Crystal & Symmetry & Case & Functional & Result \\
\hline
MoWS4 & - & sheet, +3% uniaxial strain in its plane, at right angles to a shortest lattice vector & DFT (PBE) & a 3.165 Å; lattice constant b 5.684 Å; mean nearest-neighbor separation 2.416 Å; geometric thickness (center to center of the outermost atoms) 3.110 Å; minimum first-shell coordination distance d$_{min}$ of S 2.415 Å; longest S–X distance (X = first-shell neighbor) 2.451 Å \\
Nb$_3$Mo$_5$N$_8$ & Cm & +1.6% [100] uniaxial strain, lateral dimensions fixed & DFT (PBE) & strain energy per atom 3.834 meV per atom; σ$_{uniaxial}$ (tensile > 0) 7.479 GPa \\
Mg3Zn4O7 & R3m & +2% biaxial strain in the (11-20) plane & SevenNet-l3i5 (machine-learned potential) & atomic volume 13 Å³ per atom \\
Al$_3$As$_2$Sb & P3m1 & - & rSCAN & orientationally averaged effective hole mass (harmonic average) 0.253 mₑ \\